DFT results

- gas-phase reaction TaI5 + SiH4 → TaHI4 + SiH3I: ωB97M(2)//PBE0-D3(BJ) (remark: not checked against measurements) heat of reaction at 298 K (ΔH, negative if exothermic) 34.9 kJ/mol
- gas-phase reaction TeH(iBu) → TeH2 + Me2C=CH2: ωB97M(2)//PBE0-D3(BJ) (remark: not checked against measurements) heat of reaction at 298 K (ΔH, negative if exothermic) 77.5 kJ/mol
- gas-phase reaction CoI2 → CoI + I: r2SCAN-D4//PBE0-D3(BJ) (remark: not checked against measurements; spin-orbit coupling is treated only roughly) ΔH_rxn at 298 K 294.9 kJ/mol
- the gas-phase protolysis MoO2F2 + HCl → MoO2ClF + HF: ωB97M-V//ωB97X-D3(BJ) (remark: this method missed its lab check on transition metals' reaction enthalpies) heat of reaction ΔH at 298 K 4.0 kJ/mol, Gibbs free energy change for the reaction at 100 °C and 1 bar 2.5 kJ/mol, Gibbs free energy change for the reaction at 200 °C and 1 bar 2.1 kJ/mol, Gibbs free energy change for the reaction at 300 °C and 1 bar 1.6 kJ/mol, Gibbs free energy change for the reaction at 400 °C and 1 bar 1.1 kJ/mol
- gas-phase reaction AlH2Cl → AlH + HCl: RPBE//PBE0-D3(BJ) (remark: the same calculation in ωB97M-V missed its lab check) ΔH_rxn at 298 K 254.4 kJ/mol
- gas-phase reaction Al(iPr-amd)(C2H5)2 → Al(C2H5)2 + iPr-amd, iPr-amd: N,N'-diisopropylacetamidinate: CCSD(T)//PBE0-D3(BJ) (remark: not checked against measurements) ΔH_rxn at 298 K 515.8 kJ/mol
- the gas-phase reaction MoO2Br2 + Si(NH2)4 → MoO(NHSi(NH2)3)(OH)Br2, second reactant: a molecular model of an amino group; surface modeled: silicon nitride: ωB97M-V//ωB97X-D3(BJ) (ωB97X-V for some structures) (remark: not checked against measurements; the new group bends back onto the metal, which a surface may not allow) heat of reaction ΔH at 298 K -36.5 kJ/mol, Gibbs free energy change for the reaction at 100 °C and 1 bar 28.9 kJ/mol, Gibbs free energy change for the reaction at 200 °C and 1 bar 47.1 kJ/mol, Gibbs free energy change for the reaction at 300 °C and 1 bar 65.2 kJ/mol, Gibbs free energy change for the reaction at 400 °C and 1 bar 83.2 kJ/mol
- gas-phase reaction Cu(hfac)2 + H2O → Cu(OH)(hfac) + Hhfac, hfac: hexafluoroacetylacetonato: PBE0-D3(BJ) (remark: not checked against measurements) heat of reaction at 298 K (ΔH, negative if exothermic) 117.3 kJ/mol, entropy of reaction at 298 K and 1 bar 66 J/(mol K)
- gas-phase reaction MoOBr4 → MoBr4 + O: RPBE//PBE0-D3(BJ) (remark: not checked against measurements) ΔH_rxn at 298 K 488.4 kJ/mol
- gas-phase reaction SiI3OC(CH3)(CHC(CH3)(O)) → SiIOC(CH3)(CHC(CH3)(O)) + I2: r2SCAN-D4//PBE0-D3(BJ) (remark: not checked against measurements) ΔH_rxn at 298 K 197.1 kJ/mol
- gas-phase reaction Al(C2H5)2F → AlH(C2H5)F + C2H4: ωB97M-V//PBE0-D3(BJ) (remark: this method missed its lab check) ΔH_rxn at 298 K 123.4 kJ/mol
- gas-phase reaction SnCl3(NiPr2) → SnCl3(NHiPr) + propene: CCSD(T)//PBE0-D3(BJ) (remark: not checked against measurements) heat of reaction at 298 K (ΔH, negative if exothermic) 66.6 kJ/mol
- gas-phase reaction MoO2Br2 + Si(OSiH3)3 → MoO2Br + SiBr(OSiH3)3, second reactant: a molecular model of an E′ centre, which is a threefold Si with an unpaired electron; surface modeled: silica: ωB97M-V//ωB97X-D3(BJ) (remark: not checked against measurements; the pair has a much lower bound form, so the molecule may stay on the site instead) heat of reaction ΔH at 298 K -98.9 kJ/mol, Gibbs free energy change for the reaction at 100 °C and 1 bar -98.6 kJ/mol, Gibbs free energy change for the reaction at 200 °C and 1 bar -98.7 kJ/mol, Gibbs free energy change for the reaction at 300 °C and 1 bar -98.9 kJ/mol, Gibbs free energy change for the reaction at 400 °C and 1 bar -99.1 kJ/mol
- the gas-phase reaction H2O → OH + H: ωB97M-V//PBE0-D3(BJ) (remark: not checked against measurements) ΔH_rxn at 298 K 491.3 kJ/mol
- gas-phase reaction Ru(CO)5 → Ru(CO)4 + CO: ωB97M(2)//PBE0-D3(BJ) (remark: the same calculation in ωB97M-V missed its lab check) ΔH_rxn at 298 K 138.5 kJ/mol
- gas-phase reaction P(OMe)3 → PH(OMe)2 + HCHO: CCSD(T)//PBE0-D3(BJ) (remark: not checked against measurements) heat of reaction at 298 K (ΔH, negative if exothermic) 155.9 kJ/mol